First-principles data

When Ta₂Ga₂Al [#15] is calculated with r²SCAN, the quadrupole coupling size (Ga) is 20.4 MHz, the highest NQR line (Ga) is 11.3 MHz, the field gradient Vzz (Al) is 2.26 ×10²¹ V/m², the field gradient's asymmetry (Al) is 0.59, the quadrupole coupling size (Al) is 8.03 MHz and the highest NQR line (Al) is 2.27 MHz.